Computed values

Task: estimate the scalar-relativistic r2SCAN result for an isolated neutral N–W atom pair (unrestricted formalism, lowest electronic state obtained).
Answer: N↑ − N↓ at 0.5 Å separation 1, N↑ − N↓ at 0.6 Å separation 1, N↑ − N↓ at 0.7 Å separation 1, N↑ − N↓ at 0.8 Å separation 1, N↑ − N↓ at 0.9 Å separation 3 and N↑ − N↓ at 1 Å separation 3

Task: estimate the scalar-relativistic PBE0 result for an isolated pair of neutral Ag and Te atoms (lowest electronic state found, spin-unrestricted) (remark: unlike r2SCAN's).
Answer: N↑ − N↓ at 0.45 Å separation 3

Task: estimate the scalar-relativistic Hartree-Fock result for an isolated pair of neutral F and Re atoms (lowest electronic state found, spin-unrestricted) (remark: unlike r2SCAN's).
Answer: N↑ − N↓ at 0.7 Å separation 2, N↑ − N↓ at 1.3 Å separation 4 and N↑ − N↓ at 1.4 Å separation 4

Q: What does scalar-relativistic r2SCAN give for an isolated neutral Ba–Pb atom pair (unrestricted formalism, lowest electronic state obtained) (remark: spin-contaminated, so the true ground state's may differ)?
A: The N↑ − N↓ at 0.7 Å separation is 0.00 and the N↑ − N↓ at 0.8 Å separation is 2.

Task: estimate the scalar-relativistic CCSD(T) result for an isolated neutral F–Y atom pair (unrestricted formalism, lowest electronic state obtained) (remark: unlike r2SCAN's).
Answer: N↑ − N↓ at 0.3 Å separation 2, N↑ − N↓ at 0.35 Å separation 2, N↑ − N↓ at 0.4 Å separation 2, N↑ − N↓ at 0.45 Å separation 2, N↑ − N↓ at 0.5 Å separation 2 and N↑ − N↓ at 0.6 Å separation 2

Task: estimate the scalar-relativistic ωB97M-V result for an isolated neutral Ti–Kr atom pair (unrestricted formalism, lowest electronic state obtained) (remark: unlike r2SCAN's).
Answer: N↑ − N↓ at 0.35 Å separation 0.00, N↑ − N↓ at 1.1 Å separation 4, N↑ − N↓ at 1.2 Å separation 2, N↑ − N↓ at 1.3 Å separation 2, N↑ − N↓ at 1.4 Å separation 2 and N↑ − N↓ at 2 Å separation 2

Q: What does scalar-relativistic CCSD(T) give for an isolated pair of neutral Si and K atoms (lowest electronic state found, spin-unrestricted) (remark: unlike r2SCAN's)?
A: The N↑ − N↓ at 0.15 Å separation is 1.

Task: estimate the scalar-relativistic PBE0 result for an isolated neutral Cl–Lu atom pair (unrestricted formalism, lowest electronic state obtained) (remark: unlike r2SCAN's).
Answer: N↑ − N↓ at 1 Å separation 2

Task: estimate the scalar-relativistic r2SCAN result for an isolated neutral F–Hf atom pair (unrestricted formalism, lowest electronic state obtained) (remark: spin-contaminated, so the true ground state's may differ).
Answer: N↑ − N↓ at 0.8 Å separation 1

Task: estimate the scalar-relativistic Hartree-Fock result for an isolated neutral P–Xe atom pair (unrestricted formalism, lowest electronic state obtained) (remark: unlike r2SCAN's).
Answer: N↑ − N↓ at 0.25 Å separation 3, N↑ − N↓ at 0.45 Å separation 3 and N↑ − N↓ at 1 Å separation 3

Task: estimate the scalar-relativistic r2SCAN result for an isolated neutral Sc–Fe atom pair (unrestricted formalism, lowest electronic state obtained).
Answer: N↑ − N↓ at 1.2 Å separation 1, N↑ − N↓ at 1.3 Å separation 1, N↑ − N↓ at 1.4 Å separation 1 and N↑ − N↓ at 1.5 Å separation 1

Task: estimate the scalar-relativistic ωB97M-V result for an isolated pair of neutral Sc and Ir atoms (lowest electronic state found, spin-unrestricted) (remark: unlike r2SCAN's).
Answer: N↑ − N↓ at 0.3 Å separation 2

Q: What does scalar-relativistic Hartree-Fock give for an isolated neutral V–Rb atom pair (unrestricted formalism, lowest electronic state obtained) (remark: unlike r2SCAN's)?
A: The N↑ − N↓ at 0.25 Å separation is 2, the N↑ − N↓ at 0.3 Å separation is 4, the N↑ − N↓ at 0.7 Å separation is 2, the N↑ − N↓ at 0.8 Å separation is 2, the N↑ − N↓ at 2 Å separation is 4 and the N↑ − N↓ at 2.2 Å separation is 4.

Q: What does scalar-relativistic LDA give for an isolated pair of neutral V and Rh atoms (lowest electronic state found, spin-unrestricted) (remark: unlike r2SCAN's)?
A: The N↑ − N↓ at 0.6 Å separation is 2.

Task: estimate the scalar-relativistic r2SCAN result for an isolated pair of neutral Co and Bi atoms (lowest electronic state found, spin-unrestricted).
Answer: N↑ − N↓ at 0.35 Å separation 4, N↑ − N↓ at 0.4 Å separation 2, N↑ − N↓ at 0.45 Å separation 2, N↑ − N↓ at 0.5 Å separation 2, N↑ − N↓ at 0.6 Å separation 2 and N↑ − N↓ at 0.7 Å separation 2

Q: What does scalar-relativistic MP2 give for an isolated pair of neutral Zn and Hf atoms (lowest electronic state found, spin-unrestricted) (remark: unlike r2SCAN's)?
A: The N↑ − N↓ at 1.4 Å separation is 0.00.

Task: estimate the scalar-relativistic CCSD(T) result for an isolated neutral Ti–Ni atom pair (unrestricted formalism, lowest electronic state obtained) (remark: unlike r2SCAN's).
Answer: N↑ − N↓ at 1.6 Å separation 0.00

Task: estimate the scalar-relativistic r2SCAN result for an isolated neutral Li–Br atom pair (unrestricted formalism, lowest electronic state obtained).
Answer: N↑ − N↓ at 1.6 Å separation 0.00 and N↑ − N↓ at 1.8 Å separation 0.00

Task: estimate the scalar-relativistic MP2 result for an isolated neutral Xe–Ba atom pair (unrestricted formalism, lowest electronic state obtained) (remark: unlike r2SCAN's).
Answer: N↑ − N↓ at 0.9 Å separation 2

Q: What does scalar-relativistic r2SCAN give for an isolated neutral Hf–Pb atom pair (unrestricted formalism, lowest electronic state obtained) (remark: spin-contaminated, so the true ground state's may differ)?
A: The N↑ − N↓ at 1.6 Å separation is 0.00 and the N↑ − N↓ at 1.8 Å separation is 0.00.

Task: estimate the scalar-relativistic MP2 result for an isolated neutral H–Y atom pair (unrestricted formalism, lowest electronic state obtained) (remark: unlike r2SCAN's).
Answer: N↑ − N↓ at 0.25 Å separation 2, N↑ − N↓ at 0.3 Å separation 2, N↑ − N↓ at 0.45 Å separation 0.00 and N↑ − N↓ at 0.5 Å separation 0.00

Task: estimate the scalar-relativistic r2SCAN result for an isolated neutral Hg–Bi atom pair (unrestricted formalism, lowest electronic state obtained).
Answer: N↑ − N↓ at 1.6 Å separation 1, N↑ − N↓ at 1.8 Å separation 1, N↑ − N↓ at 2 Å separation 1, N↑ − N↓ at 2.2 Å separation 1, N↑ − N↓ at 2.4 Å separation 3 and N↑ − N↓ at 2.6 Å separation 3

Q: What does scalar-relativistic PBE0 give for an isolated neutral F–Sc atom pair (unrestricted formalism, lowest electronic state obtained) (remark: unlike r2SCAN's)?
A: The N↑ − N↓ at 1 Å separation is 0.00.

Task: estimate the scalar-relativistic r2SCAN result for an isolated neutral Ne–Rb atom pair (unrestricted formalism, lowest electronic state obtained).
Answer: N↑ − N↓ at 0.5 Å separation 1, N↑ − N↓ at 0.6 Å separation 1, N↑ − N↓ at 0.7 Å separation 1, N↑ − N↓ at 0.8 Å separation 1, N↑ − N↓ at 0.9 Å separation 1 and N↑ − N↓ at 1 Å separation 1

Q: What does scalar-relativistic r2SCAN give for an isolated neutral Sc–Co atom pair (unrestricted formalism, lowest electronic state obtained)?
A: The N↑ − N↓ at 1.1 Å separation is 0.00, the N↑ − N↓ at 1.2 Å separation is 0.00, the N↑ − N↓ at 1.3 Å separation is 0.00, the N↑ − N↓ at 1.4 Å separation is 0.00, the N↑ − N↓ at 1.5 Å separation is 0.00 and the N↑ − N↓ at 1.6 Å separation is 0.00.

Task: estimate the scalar-relativistic PBE0 result for an isolated neutral Mg–Hf atom pair (unrestricted formalism, lowest electronic state obtained) (remark: unlike r2SCAN's).
Answer: N↑ − N↓ at 0.3 Å separation 0.00 and N↑ − N↓ at 2.2 Å separation 2

Q: What does scalar-relativistic CCSD(T) give for an isolated pair of neutral Pd and Pt atoms (lowest electronic state found, spin-unrestricted) (remark: unlike r2SCAN's)?
A: The N↑ − N↓ at 1.6 Å separation is 0.00.

Q: What does scalar-relativistic r2SCAN give for an isolated system of two neutral magnesium atoms (unrestricted formalism, lowest electronic state obtained)?
A: The N↑ − N↓ at 0.8 Å separation is 2, the N↑ − N↓ at 0.9 Å separation is 2, the N↑ − N↓ at 1 Å separation is 2, the N↑ − N↓ at 1.1 Å separation is 2, the N↑ − N↓ at 1.2 Å separation is 2 and the N↑ − N↓ at 1.3 Å separation is 2.

Task: estimate the scalar-relativistic CCSD(T) result for an isolated neutral Ca–La atom pair (unrestricted formalism, lowest electronic state obtained) (remark: unlike r2SCAN's).
Answer: N↑ − N↓ at 0.4 Å separation 3, N↑ − N↓ at 0.45 Å separation 3, N↑ − N↓ at 2 Å separation 1 and N↑ − N↓ at 2.6 Å separation 1

Task: estimate the scalar-relativistic r2SCAN result for an isolated pair of neutral C and Ag atoms (lowest electronic state found, spin-unrestricted).
Answer: N↑ − N↓ at 1.6 Å separation 3 and N↑ − N↓ at 1.8 Å separation 3

Task: estimate the scalar-relativistic PBE0 result for an isolated neutral Mn–Sb atom pair (unrestricted formalism, lowest electronic state obtained) (remark: unlike r2SCAN's).
Answer: N↑ − N↓ at 0.3 Å separation 2 and N↑ − N↓ at 0.6 Å separation 0.00

Task: estimate the scalar-relativistic r2SCAN result for an isolated neutral Sc–Se atom pair (unrestricted formalism, lowest electronic state obtained).
Answer: N↑ − N↓ at 0.25 Å separation 1, N↑ − N↓ at 0.3 Å separation 1, N↑ − N↓ at 0.35 Å separation 1, N↑ − N↓ at 0.4 Å separation 1, N↑ − N↓ at 0.45 Å separation 1 and N↑ − N↓ at 0.5 Å separation 1